When the surface reaction Al(CH3CH(CH2)CH3)F2(ads) → Al(CH3CH(CH2)CH3)F(ads) + F(ads) on RuAl(110) with Al/Ru termination is calculated with RPBE//rev-vdW-DF2 (remark: the top lies below the separated reactants or products), the activation barrier from the adsorbed reactant is 0.53 eV and the energy of the transition state relative to the gas-phase reactant is -0.10 eV. We ran CCSD(T)//ωB97X-D3(BJ) on gaseous Fe(CO)5 (name: pentacarbonyliron) (remark: not checked against measurements) and found that its vertical ionization energy is 8.61 eV. We ran optB86b-vdW on r2SCAN geometries on a Mg_Al center in AuAl2 intermetallic (Fm-3m) (chemical potentials bounded by the elemental phases or spontaneous vacancy formation, competing compounds not considered) (remark: not checked against measurements) and found that its solution energy (Au-rich, Mg from bulk Mg) is -0.68 eV and its solution energy (Al-rich, Mg from bulk Mg) is -0.02 eV. We ran r2SCAN meta-GGA on an O atom (bonded to 4 In; 2.90 Å from the defect) at two interstitial H from a split H2 (charge 0; as one H on metal and a hydroxyl; the metals nearest to either H are In at 1.9 Å, In at 2.0 Å, In at 2.5 Å, In at 2.6 Å and In at 2.7 Å) in amorphous In-Ga-Zn oxide (In:Ga:Zn = 10:1:1) (remark: such values missed their lab check; a learned potential made the glass) and found that its quadrupole coupling C_Q of ¹⁷O is 3.70 MHz and its field-gradient asymmetry η is 0.86. When a C_i center in palladium silicide (Pd2Si) (P-62m) (C at its preferred site, with 2 Si and 3 Pd in its coordination shell) is calculated with r2SCAN meta-GGA, the shortest C-Si distance is 1.89 Å, the shortest C-Pd distance is 2.18 Å and the distance of C from the nearest ideal Si site is 1.75 Å. When the reaction O-Ni(C5H5)* + H2O → O-Ni(OH)* + CpH (co-reactant's ligand exchange; following O-H* + NiCp2 → O-Ni(C5H5)* + CpH; the grafted Ni is bonded to one O of the surface) on α-cristobalite SiO2(101) with single silanols (one OH per surface Si) at 4.9 per nm² (1.63 nm² surface cell) is calculated with r2SCAN+rVV10, the Bader charge of the reacting Ni atom at the transition state is 1.23 e, the Bader charge of the reacting O atom at the transition state is -1.16 e and the Bader charge of the reacting H atom at the transition state is 0.41 e. When gaseous GeMe2I (name: iododimethylgermanium) is calculated with G0W0@ωB97X-D3(BJ)//ωB97X-D3(BJ) (remark: not checked against measurements), the binding energy of occupied level 13 (counted from the highest, with levels of like energy grouped) is 20.8 eV, the binding energy of occupied level 14 (counted from the highest, with levels of like energy grouped) is 22.5 eV and the binding energy of occupied level 15 (counted from the highest, with levels of like energy grouped) is 23.1 eV. When a Si vacancy with added 4 H near the interface of SiO2 on Si0.75Ge0.25(110) strained to Si (2.9 Å into the Si0.75Ge0.25 from interface 1) is calculated with HISS (remark: one site in one model; includes a wider rearrangement of the stack; its rebonding leaves an atom further out short of a bond; not checked against measurements), the passivation reaction energy (negative if exothermic) exchanging atoms with H2 molecules (Fermi level at mid-gap of Si0.75Ge0.25) is -2.10 eV. When the third transition state in the aqueous cleavage of the Si-O bond of Si(OH)3-OB(OH)2 (a cluster model of borosilicate glass) by HF with H3PO4 (3 further explicit waters, etchant at 1 mol/L, its parts already together, associative path; at this point: H transfer) is calculated with ωB97M-V/SMD//B3LYP-D4, the Si-O Wiberg bond order (bond to the leaving group) is 0.41, the intrinsic atomic orbital charge on the central Si is 1.94 e and the intrinsic atomic orbital charge on the leaving O is -0.78 e. We ran r2SCAN+rVV10 on the reaction Cl* + AlMe2* → AlMe2Cl (ligand's removal by a reducing agent's fragment; following AlMe2Cl → AlMe2* + Cl*; the grafted Al is bonded to three Rh of the surface) on adsorbate-free Rh(111) (0.99 nm² surface cell) (remark: r2SCAN+rVV10's magnetism here may be an artefact) and found that its Al-Cl distance at the transition state (a bond that the reaction forms) is 2.63 Å, its Al-Rh distance at the transition state (a bond that the reaction breaks, shortest of 3) is 2.47 Å, its Al-Rh distance at the transition state (a bond that the reaction breaks, longest of 3) is 2.52 Å, its Cl-Rh distance at the transition state (a bond that the reaction breaks, shortest of 3) is 2.69 Å, its Cl-Rh distance at the transition state (a bond that the reaction breaks, longest of 3) is 4.36 Å and its C-Rh distance at the transition state (a bond that the reaction breaks) is 2.16 Å. We ran HSE06 hybrid DFT on a Ru_Si center in 4H-SiC (4H polytype, charge +1, spin 1/2, on the hexagonal site of Si, about C1 symmetry, nucleus: Si with 4 C at 1.88 to 1.90 Å, 3.12 Å from the atom with the most spin) (remark: sensitive to the k-mesh; the isotropic part lacks core polarization) and found that its isotropic ²⁹Si hyperfine coupling a is -10.7 MHz and its axial ²⁹Si hyperfine coupling b (A∥ = a + 2b) is -3.85 MHz. We ran r2SCAN meta-GGA on a Vac_Al-B_Al pair in w-AlN (charge -3, C1 symmetry, local vibrational mode: the only one, mainly a stretch of N-B) (remark: the structure may be metastable in r2SCAN) and found that its isotope shift of the harmonic wavenumber (¹⁰B in place of ¹¹B at the defect's B) is 20.3 cm-1 and its isotope shift of the harmonic wavenumber (¹⁵N in place of ¹⁴N at an N 1.50 Å from the defect's B) is -13.3 cm-1. We ran G0W0@ωB97X-D3(BJ)//ωB97X-D3(BJ) on gaseous MoO2(OH)2 (name: dihydroxodioxomolybdenum) (remark: not checked against measurements) and found that its binding energy of occupied level 1 (counted from the highest, with levels of like energy grouped) is 11.6 eV, its binding energy of occupied level 2 (counted from the highest, with levels of like energy grouped) is 12.2 eV, its binding energy of occupied level 3 (counted from the highest, with levels of like energy grouped) is 12.7 eV, its binding energy of occupied level 4 (counted from the highest, with levels of like energy grouped) is 13.7 eV, its binding energy of occupied level 5 (counted from the highest, with levels of like energy grouped) is 14.2 eV and its binding energy of occupied level 6 (counted from the highest, with levels of like energy grouped) is 14.7 eV. We ran HSE06 hybrid DFT on regular As-As bond + 2 F, near the Al2O3/In0.5Ga0.5As(001) interface, As-terminated (1.2 Å into In0.5Ga0.5As from its As-terminated (001) underside, which forms interface 2 with Al2O3) (remark: one site in one model) and found that its net spin moment (charge state 0) is 0.00 μB. We ran LAK on r2SCAN geometries on an H atom (of a hydroxyl; nearest O at 0.969 and 2.46 Å; its O has Ga at 2.02 Å (which has 5 O), Ga at 2.04 Å (6 O), Ga at 2.23 Å (5 O)) at interstitial H (charge -1; as a hydroxyl; nearest metals Ga at 2.4 Å, Ga at 2.5 Å, In at 2.6 Å, Ga at 2.7 Å and In at 2.9 Å) in amorphous oxide with a metal composition of In:Ga:Zn = 2:3:1 (remark: such values missed their lab check, which had only other elements; a learned potential made the glass; it may ionize in a larger cell; metals trap two of the electrons, and in HSE06 such forms are almost never as stable as charge +1) and found that its quadrupole coupling C_Q of ²H is 0.286 MHz and its field-gradient asymmetry η is 0.08. When one impact of a neutral 75 eV Ar atom on Si(100)-2×1 fully covered by Cl-Si-Si-Cl dimers (normal incidence, aimed 0.1 Å from the highest atom (Cl), path passing 0.10 Å from Cl 1.9 Å above the top and 0.67 Å from Si at the top, slab at 0 K) is calculated with r2SCAN molecular dynamics (remark: the slab is thin for this impact; one trajectory, not a mean), the kinetic energy of the atoms that stay (at the run's end, after 527 fs) is 10.57 eV, the gain in potential energy (at the run's end, after 527 fs) is 32.02 eV and the energy carried off by the damping that stands for the surrounding solid (at the run's end, after 527 fs) is 31.45 eV. When a Zn atom (bonded to 4 O; 3.25 Å from the defect) at an O vacancy holding two H (charge 0; as two H on metals; the missing O was bonded to 1 Ga and 2 Zn; nearest metals Ga at 1.8 Å, Zn at 2.0 Å, Zn at 2.1 Å, Zn at 2.8 Å and Zn at 3.7 Å) in a-Ga-Zn-O (cation ratio Ga:Zn = 1:1) is calculated with r2SCAN meta-GGA (remark: not checked against measurements; a learned potential made the glass; with the core hole its sign may differ), the initial-state Zn 1s binding-energy shift (relative to its element's mean in the defect-free film) is -0.41 eV and the initial-state Zn 1s binding-energy shift (relative to the same atom without the defect) is 0.21 eV. We ran r2SCAN meta-GGA on a Ge_Ga-Cd_Ga pair in hexagonal GaN (charge 0, atom: Ge with 4 N at 1.83 to 1.90 Å, part of the defect) and found that its Bader charge of Ge (ground state) is 2.03 e. We ran r2SCAN ΔSCF on HSE06 geometries on an N atom (bonded to 4 Ga at 1.92 to 1.97 Å; 3.2 Å from the defect's centre; 6.1 Å into the GaN from the interface at the N face (000-1) of GaN) at an N vacancy (charge -1; 6.2 Å into the GaN from the interface at the N face (000-1) of GaN) in a stack of coherently strained Al0.25Ga0.75N on GaN(0001) (remark: atoms' shifts narrowly missed their lab check; one small model of the interface; the alloy is an ordered stand-in) and found that its core-level N 1s binding-energy shift (relative to the same atom without the defect) is -0.60 eV. We ran rev-vdW-DF2//r2SCAN+rVV10 on the etch step CH3Cl(g) → CH3 (on 3 Ta) + Cl (on 3 Ta) (CH3Cl breaking its C-Cl bond) on clean θ-phase TaN(0001) surface with tantalum termination (0.89 nm² surface cell) (remark: not checked against measurements; its electronic state is in doubt; the surface is metastable, as it has a lower form) and found that its adsorption energy before reaction (negative if bound) is -0.95 eV and its reaction energy (from the separated reactants to the product) is -4.18 eV. We ran HSE06 on r2SCAN geometries on a Zn atom (bonded to 4 O; 3.81 Å from the defect) (the lower in coupling of 2 such) at an O vacancy (charge 0; the missing O was bonded to 2 Ga and 1 Zn; nearest metals Ga at 1.4 Å, Ga at 1.7 Å, Zn at 2.1 Å, Ga at 3.5 Å and Ga at 3.8 Å) in a-Ga-Zn-O (cation ratio Ga:Zn = 2:1) (remark: such values missed their lab check; a learned potential made the glass; the sign means little, as η is near 1) and found that its quadrupole coupling C_Q of ⁶⁷Zn is -22.6 MHz. We ran HSE06 hybrid DFT on a Bi_In center in bixbyite In2O3 (charge +1, spin 1/2, on the In site with 6 O at a mean 2.19 Å, about C2 symmetry, nucleus: Bi with 6 O at 2.17 to 2.25 Å, part of the defect and with the most spin) and found that its net spin on the atom (in its Voronoi cell) is 0.190 electrons, its net s spin on the atom (in its PAW sphere) is 0.230 electrons, its net p spin on the atom (in its PAW sphere) is -0.042 electrons and its net d spin on the atom (in its PAW sphere) is -0.002 electrons. When an O atom (neighbours In at 2.03 Å (which has 5 O), In at 2.05 Å (5 O), In at 2.08 Å (5 O); 3.04 Å from the defect) at interstitial H (charge -1; as H on metal; nearest metals Zn at 1.7 Å, Zn at 1.9 Å, In at 2.3 Å, Zn at 2.5 Å and Zn at 3.1 Å) in amorphous oxide with a metal composition of In:Ga:Zn = 5:1:6 is calculated with LAK ΔSCF on r2SCAN geometries (remark: not checked against measurements; a learned potential made the glass; usually not the lowest form at this charge; includes a lasting rearrangement of the glass; without the cell's charged background, about 0.2 eV higher per unit of positive charge), the core-level O 1s binding-energy shift (relative to its element's mean in the defect-free film) is -0.08 eV. We ran r2SCAN ΔSCF on an O atom (of a hydroxyl; neighbours Zn at 2.01 Å (which has 5 O), Zn at 2.15 Å (5 O), In at 2.19 Å (6 O); H at 0.965 Å; 0.96 Å from the defect) at interstitial H (charge -1; as a hydroxyl; nearest metals Zn at 2.4 Å, In at 2.5 Å, Zn at 2.8 Å, Zn at 2.8 Å and Zn at 2.9 Å) in a-In-Zn-O (cation ratio In:Zn = 2:1) (remark: a learned potential made the glass; it may ionize in a larger cell; metals trap two of the electrons, and in HSE06 such forms are almost never as stable as charge +1; includes a lasting rearrangement of the glass; without the cell's charged background, about 0.2 eV higher per unit of positive charge) and found that its core-level O 1s binding-energy shift (relative to its element's mean in the defect-free film) is 1.34 eV. When a Zn_Si center in titanium silicide (TiSi) (Pnma) (chemical potentials bounded by the elemental phases or spontaneous vacancy formation, competing compounds not considered) is calculated with r2SCAN meta-GGA (remark: not checked against measurements), the solution energy (Ti-rich, Zn from bulk Zn) is -0.50 eV and the solution energy (Si-rich, Zn from bulk Zn) is 1.11 eV. When the aqueous oxidation of the Si-Ge bond of SiH2(GeH3)-GeH3 (a cluster model of SiGe) by HO2⁻ (1 further explicit water, etchant at 1 mol/L, multistep oxidation) is calculated with PBE0-D3(BJ)/SMD//B3LYP-D4 (remark: this method missed its lab check; the change with temperature is unreliable; with so few waters the barrier may be far off; ωB97M-V's barriers for Ge and SiGe are far above those from measured etch rates), the log10 of the Eyring rate per bond in s⁻¹ (80 °C, 1 mol/L of etchant) is 6.2. We ran HSE06 on r2SCAN geometries on an O atom (bonded to 2 In and 1 Ga; 3.06 Å from the defect) at an O vacancy with one H 3.2 Å away (charge -1; as H on metal; the missing O was bonded to 1 In and 2 Ga; the metals nearest to the vacant site are In at 1.7 Å, Ga at 1.7 Å, Ga at 2.2 Å, Ga at 2.6 Å and Ga at 3.5 Å) in a-In-Ga-O (cation ratio In:Ga = 1:1) (remark: such values missed their lab check; a learned potential made the glass; metals trap two of the electrons, and in HSE06 such forms are almost never as stable as charge +1; includes a lasting rearrangement of the glass) and found that its quadrupole coupling C_Q of ¹⁷O is 5.67 MHz. When an O atom (bonded to 3 Al at 1.70 to 1.86 Å; 2.7 Å from the defect's centre; 3.3 Å into the amorphous Al2O3 from the electrode's outer plane) at interstitial O (1.4 Å outside the electrode's outer plane) in a stack of amorphous Al2O3 film with W(110) top and bottom electrodes and 6.2 × 10¹⁴ cm⁻² of extra oxygen is calculated with r2SCAN ΔSCF (remark: atoms' shifts narrowly missed their lab check; one small model of the interface; the stack has a lower, rebuilt form; the shift's zero is unsure by a few tenths of an eV), the core-level O 1s binding-energy shift (relative to the mean line 3 to 5.5 Å from the metal in the amorphous Al2O3 without the defect) is -0.36 eV. When a Ga atom (bonded to 5 O at 1.90 to 2.00 Å) in amorphous oxide with a metal composition of In:Ga:Zn = 3:2:1 (defect-free, melt-quenched sample 3) is calculated with r2SCAN with semicore states (remark: such values missed their lab check; a learned potential made the glass), the quadrupole coupling C_Q of ⁷¹Ga is 21.4 MHz. We ran PBEsol on rescaled r2SCAN geometries on the C-O pair (C off-centre on a vacant Ni site and O off-centre on a vacant Ni site) in NiAl (Pm-3m) (CsCl type structure, 108-site supercell) (remark: not checked against measurements; the lone C has another site of nearly the same energy; may include binding to the vacancies beside the guests; the two sharing one site, which wasn't tried, may be lower) and found that its binding energy (of the most stable configuration found, positive if they attract) is 1.206 eV. When an O atom (bonded to 2 Ga and 2 Zn at 1.81 to 2.25 Å) in a-Ga-Zn-O (cation ratio Ga:Zn = 5:1) (defect-free, melt-quenched sample 8) is calculated with LAK on r2SCAN geometries (remark: such values missed their lab check; a learned potential made the glass; the sign means little, as η is near 1), the quadrupole coupling C_Q of ¹⁷O is -2.67 MHz. When the reaction SiH3N(CH3)2* → N(CH3)2* + SiH3* on Si-terminated CoSi2(111) precovered with 4.0 (Cp) per nm² (surface cell area 1.49 nm²) is calculated with harmonic transition-state theory on rev-vdW-DF2 (remark: this method missed its lab check on clean surfaces' barriers; an adsorbed state may be short-lived; the layer has a lower arrangement that the search missed; the barrier may be too high, as the path starts above the reactants' lowest state; the barrier may be too low, as DFT didn't follow the whole path; may be too fast, as any rise to the separated fragments isn't counted), the log10 of the forward rate constant in s⁻¹ (200 °C) is -13.4, the log10 of the forward rate constant in s⁻¹ (300 °C) is -8.8 and the log10 of the forward rate constant in s⁻¹ (400 °C) is -5.6.